Computed values

Calculations on the reaction SiCl4* → SiCl3* + Cl* on Co/Si-terminated CoSi(100) precovered with 1.9 (EtCp) per nm² (surface cell area 1.56 nm²) with harmonic transition-state theory on optB88-vdW//rev-vdW-DF2 (remark: the same calculation in rev-vdW-DF2 missed its lab check on clean surfaces' barriers; any barrier to entering the layer is left out; DFT didn't follow the whole path; may be too fast, as any rise to the separated fragments isn't counted) yield a log10 of the reaction probability per collision from the gas (300 °C, if the layer doesn't block it) of -1.2.

Calculations on the etch step CH3Cl(g) → CH3 (on 1 Ir) + Cl (on 3 Ir) (CH3Cl breaking its C-Cl bond) on bare Ir(111) surface (1.02 nm² surface cell) with rev-vdW-DF2//r²SCAN+rVV10 (remark: not checked against measurements) yield an adsorption energy before reaction (negative if bound) of -0.51 eV and a reaction energy (from the separated reactants to the product) of -1.34 eV.

With rev-vdW-DF2, we obtain for an ordered monolayer of the carboxylic acid C5H10O2 (R-COOH → RCOO* + H*, R = butyl, H* on a surface anion) on bare (100)-oriented MgO surface (coverage 3.25 molecules nm⁻², 2 per surface cell) (remark: this kind of calculation missed its lab check; such tilts were far too large) a mean tilt of the tails from the surface normal of 65 degrees.

Calculations on the ligand transfer F* + AlCl2(CH3) → Cl* + AlFCl(CH3), which hands Cl to a top Si atom (originally bonded to 3 O and 1 F) on amorphous SiO2 (4.1 F nm⁻²) (1.45 nm² surface cell) with ωB97M-V//r²SCAN+rVV10 with a CCSD(T) cluster correction (remark: r2SCAN+rVV10 missed its lab check on barriers; a higher saddle may lie on the way; one patch of a glass that a learned potential made; the surface is metastable, as it has a lower form) yield an activation barrier (from the adsorbed state) of 1.13 eV, a transition-state energy (relative to the separated reactants) of 0.32 eV, a reverse barrier (from the adsorbed products) of 1.03 eV and an overall barrier (largest rise from any state to a later one, desorption included) of 1.15 eV.

With LAK on r²SCAN geometries, we obtain for a Ga atom (neighbours O at 1.85, 1.86, 1.90 and 2.21 Å; H at 1.67 Å; nearest metal Ga at 2.94 Å; 1.67 Å from the defect) at an O vacancy holding two H (charge 0; as two H on metals; the missing O was bonded to 3 Ga; nearest metals Ga at 1.9 Å, Ga at 1.9 Å, Ga at 2.1 Å, Ga at 3.1 Å and Ga at 3.6 Å) in amorphous ternary oxide containing indium and gallium in a mole ratio of 1 to 5 (remark: such values missed their lab check; a learned potential made the glass) a quadrupole coupling C_Q of ⁷¹Ga of 14.9 MHz and a field-gradient asymmetry η of 0.79.

With r²SCAN + T-matrix and Boltzmann transport, we obtain for La_Al in zinc-blende AlSb (charge state 0, off-center La resembling a vacancy-interstitial pair, defect density 1e20 cm⁻³) (remark: this method missed its lab check; rough, as an atom is too loosely held to be harmonic) a lattice thermal conductivity at 300 K (free paths limited by boundaries to 20 nm) of 3.59 W/(m K), a lattice thermal conductivity at 300 K (free paths limited by boundaries to 100 nm) of 6.08 W/(m K) and a lattice thermal conductivity at 300 K (free paths limited by boundaries to 1000 nm) of 8.61 W/(m K).

With PBE0-D3(BJ)/SMD//B3LYP-D4, we obtain for the aqueous reaction Si(OH)3(OS(O)2(OH)) + H2O2 → H2SO4 + Si(OH)3(OOH) (undissociated molecules at 1 mol/L in pure water, no explicit solvent) (remark: checked against only a few measurements) a Gibbs energy of reaction at 25 °C of 10.8 kJ/mol.

With r²SCAN+rVV10 on r²SCAN geometries, we obtain for an Pt atom dissolved interstitially in amorphous Si3N4 (net charge -1, Fermi energy at midgap, cell average over ground-state sites) (remark: not checked against measurements; a learned potential made the glass; the guest binds to a flaw of the glass in some cells; charge or spin leaves the guest in some cells; the glass settled further in some cells) a solution energy (against bulk Pt) of 1.87 eV and a solution energy (against a free Pt atom) of -4.23 eV.

With r²SCAN-D4//ωB97X-D3(BJ), we obtain for the gas-phase metathesis of RhF6 with SiH3N(CH3)2 to form Rh(N(CH3)2)F5 and SiH3F (remark: not checked against measurements) an activation enthalpy at 298 K (from separated reactants, quartet path) of -116.0 kJ/mol.

With r²SCAN+rVV10//rev-vdW-DF2, we obtain for CH3CH2I(a) → CH2CH2I(a) + H(a) on Rh(111) precovered with 1.3 hexafluoroacetylacetonato ligands/nm² (1.57 nm² cell, hfac: hexafluoroacetylacetonate) (remark: the same calculation in rev-vdW-DF2 missed its lab check on clean surfaces' barriers; the slab's lower magnetic state isn't used; the clean surface's cell may differ in width; further bonds break past the saddle) an energy of the transition state less that on the clean surface, both relative to the gas of 0.29 eV.

With r²SCAN+rVV10//rev-vdW-DF2, we obtain for the reaction SiH2I2* → SiHI2* + H* on Si-terminated PtSi(011) (axes b < a < c) precovered with 15.8 Si per nm² (1.58 nm² cell) (remark: the same calculation in rev-vdW-DF2 missed its lab check on clean surfaces' barriers; the search may have missed a lower arrangement of the layer; it binds differently on the clean surface) an energy of the transition state less that on the clean surface, both relative to the gas of 0.19 eV.

Calculations on diffusion of the pair of substitutional Mn and a vacancy on Si sites along the (114)[1-10] symmetric tilt grain boundary in C11b MoSi2 with RPBE (remark: not checked against measurements; a path might leave an antisite behind) yield a migration barrier (along [22-1]) of 4.89 eV, a migration barrier in the easiest direction minus the bulk's of 1.24 eV and a migration barrier in the easiest direction minus the bulk's, plus the segregation energy of -2.39 eV.

With HSE06, we obtain for B_Si in sinoite (Si2N2O) (spin-polarized, total moment 1 μB at charge state 0 and 0 μB at charge state -1) (remark: such barriers missed their lab check, and real ones can be far lower) a Marcus capture barrier (hole capture at charge -1) of 0.01 eV.

With r²SCAN+rVV10, we obtain for a F adatom on Pt(100) a distance to the nearest Pt atom (at the easiest hop's saddle) of 1.97 Å, a height above the clean surface's outermost atom (at the easiest hop's saddle) of 1.82 Å, a Bader charge (at the easiest hop's saddle) of -0.59 e and a magnitude of its Hirshfeld spin moment (at the easiest hop's saddle) of 0.00 μB.

With DD-RSH-CAM, we obtain for Sc_Be in bromellite (BeO) (remark: less sure for a partly filled d or f shell; an unsure finite-size correction; the host's gap may be too wide; this method missed its lab check) a transition level above valence band (-3/-5) of 10.86 eV and a transition level below conduction band (-3/-5) of 0.80 eV.

With PBEsol ΔSCF on r²SCAN geometries, we obtain for an O atom (bonded to 1 Ti at 1.95 Å and 2 Zr at 1.99 to 2.49 Å; 2.8 Å from the defect's centre; 2.0 Å into the monoclinic ZrO2(010) from the electrode's outer plane) at F on N's site (in the electrode's outer plane) in a stack of TiN(001)/m-ZrO2(010)/TiN(001) (+5.5 O/nm²) (remark: atoms' shifts narrowly missed their lab check; one small model of the interface) a core-level O 1s binding-energy shift (relative to the same atom without the defect) of -0.31 eV, an initial-state part of the O 1s shift (relative to the same atom without the defect) of -0.25 eV and a final-state (screening) part of the O 1s shift (relative to the same atom without the defect) of -0.06 eV.